LiCrTi2N4 in Imma, neutral N vacancy / PBEsol / net magnetic moment of the vacancy supercell relative to the pristine supercell 0.05 Bohr magnetons
ZnO in F-43m, neutral O vacancy / HSE06 / net magnetic moment of the vacancy supercell relative to the pristine supercell 0.00 Bohr magnetons
V5SiC2 in No. 140, neutral C vacancy / r2SCAN / net magnetic moment of the vacancy supercell relative to the pristine supercell 0.00 Bohr magnetons
Bi4Ge3O12 in I-43d, neutral O vacancy / r2SCAN / net magnetic moment of the vacancy supercell relative to the pristine supercell 0.00 Bohr magnetons
Ru2MnGe in No. 225, neutral Mn vacancy / r2SCAN / net magnetic moment of the vacancy supercell relative to the pristine supercell 3.43 Bohr magnetons
Sr3Al3Ge2SbO14 in No. 150, neutral Al vacancy / r2SCAN / net magnetic moment of the vacancy supercell relative to the pristine supercell 1 Bohr magnetons
ScIrO4 in No. 14, neutral O vacancy / r2SCAN / net magnetic moment of the vacancy supercell relative to the pristine supercell 1.95 Bohr magnetons
Zn3V2O8 in Cmce, neutral O vacancy / r2SCAN / net magnetic moment of the vacancy supercell relative to the pristine supercell 0.00 Bohr magnetons
rhombohedral LaCrO3, neutral O vacancy / r2SCAN / net magnetic moment of the vacancy supercell relative to the pristine supercell 0.00 Bohr magnetons
RbPt2S3 in No. 166, neutral S vacancy / r2SCAN / net magnetic moment of the vacancy supercell relative to the pristine supercell 0.00 Bohr magnetons
Sr2Si5N8 in No. 31, neutral N vacancy / r2SCAN / net magnetic moment of the vacancy supercell relative to the pristine supercell 1 Bohr magnetons
ZnSiSb2 in I-42d, neutral Zn vacancy / r²SCAN+rVV10 / net magnetic moment of the vacancy supercell relative to the pristine supercell 0.00 Bohr magnetons
ScPd6Bi in P4/mmm, neutral Pd vacancy / r2SCAN / net magnetic moment of the vacancy supercell relative to the pristine supercell 0.00 Bohr magnetons
Sr4Ir6O19 in No. 197, neutral O vacancy / r2SCAN / net magnetic moment of the vacancy supercell relative to the pristine supercell 2.9 Bohr magnetons
SrSmAlO4 in No. 107, neutral O vacancy / r2SCAN (remark: 4f moments left out) / net magnetic moment of the vacancy supercell relative to the pristine supercell 0.00 Bohr magnetons
hexagonal CdTe, neutral Te vacancy / r²SCAN+rVV10 / net magnetic moment of the vacancy supercell relative to the pristine supercell 0.00 Bohr magnetons
ZnInAlO4 in No. 63, neutral O vacancy / r2SCAN / net magnetic moment of the vacancy supercell relative to the pristine supercell 0.00 Bohr magnetons
Ti7W6O30 in P3, neutral O vacancy / r2SCAN / net magnetic moment of the vacancy supercell relative to the pristine supercell 2.15 Bohr magnetons
double perovskite La2MgTiO6, neutral O vacancy / r²SCAN+U / net magnetic moment of the vacancy supercell relative to the pristine supercell 0.00 Bohr magnetons
Y2GaS in I41/amd, neutral Y vacancy / r²SCAN+rVV10 / net magnetic moment of the vacancy supercell relative to the pristine supercell 0.00 Bohr magnetons
ZnZr4N3 in No. 194, neutral Zn vacancy / r2SCAN / net magnetic moment of the vacancy supercell relative to the pristine supercell 0.00 Bohr magnetons
SmAlGe2O7 in No. 14, neutral O vacancy / HSE06 (remark: 4f moments left out) / net magnetic moment of the vacancy supercell relative to the pristine supercell 0.00 Bohr magnetons
Ba2AuBi in No. 225, neutral Ba vacancy / r²SCAN+rVV10 / net magnetic moment of the vacancy supercell relative to the pristine supercell 0.00 Bohr magnetons
Zn2VN3 in No. 36, neutral N vacancy / r2SCAN / net magnetic moment of the vacancy supercell relative to the pristine supercell 1 Bohr magnetons
Mg2Pt in No. 227, neutral Pt vacancy / r2SCAN / net magnetic moment of the vacancy supercell relative to the pristine supercell 0.00 Bohr magnetons
In2TeSe in No. 187, neutral Se vacancy / r2SCAN / net magnetic moment of the vacancy supercell relative to the pristine supercell 0.00 Bohr magnetons
Ni2V2O7 in P21/c, neutral O vacancy / r2SCAN / net magnetic moment of the vacancy supercell relative to the pristine supercell 2 Bohr magnetons
Dy2MgSnO6 in No. 14, neutral O vacancy / r2SCAN (remark: 4f moments left out) / net magnetic moment of the vacancy supercell relative to the pristine supercell 0.00 Bohr magnetons
GdMoO4Cl in No. 12, neutral Mo vacancy / r2SCAN / net magnetic moment of the vacancy supercell relative to the pristine supercell 0.00 Bohr magnetons
Hf3ZrN2 in C2/m, neutral N vacancy / r2SCAN / net magnetic moment of the vacancy supercell relative to the pristine supercell 0.00 Bohr magnetons
Ba2LaTaO6 in No. 12, neutral O vacancy / r2SCAN / net magnetic moment of the vacancy supercell relative to the pristine supercell 0.00 Bohr magnetons
Mn3Al2Ge in No. 12, neutral Mn vacancy / r2SCAN / net magnetic moment of the vacancy supercell relative to the pristine supercell 3.5 Bohr magnetons